Calculated properties

Compound	Symmetry	Theory	Result
LiRb2Te4U	P2/m, monoclinic	r2SCAN+rVV10	formation energy -1.07 eV per atom
VRh4CuGa2	P4/mmm	r²SCAN	total magnetic moment per atom 0.09 μB per atom